The band of the umbrella of CH3 bonded to N (4 modes per cell) at the reacting site after the step O-SiMe3* + SiH(NMe2)3 → O-SiH(NMe2)2* + SiMe3(NMe2) (earlier: SiMe3(NMe2) binds at O-H and loses NMe2 as HNMe2) on α-cristobalite SiO2(101) with 4.9 single silanols per nm² (1.6 nm² cell) was studied in GGA-PBEsol (remark: not checked against measurements; the product may have lower forms), where its infrared intensity (per cell, field normal to the surface) equals 1.4 km/mol. Within r2SCAN ΔSCF on r2SCAN+rVV10 geometries, a C atom (in C12H30HfN3; bonded to 2 H, N, C and Hf) of the adsorbed product of the step O-H* + Hf(NEt2)4 → O-Hf(NEt2)3* + HNEt2 on surface-hydroxylated m-HfO₂(1̄11) (2.3 OH_t and 2.3 OH_br per nm²) (coverage 0.76 per nm²) (remark: not checked against measurements; the product may have lower forms) is found to have a core-level C 1s binding-energy shift (relative to C bonded to 2 H, N and C in gaseous Hf(NEt2)4, a mean over 8 such atoms) of 0.03 eV, an initial-state part of the C 1s shift (relative to C bonded to 2 H, N and C in gaseous Hf(NEt2)4, a mean over 8 such atoms) of 1.16 eV and a final-state (screening) part of the C 1s shift (relative to C bonded to 2 H, N and C in gaseous Hf(NEt2)4, a mean over 8 such atoms) of -1.13 eV.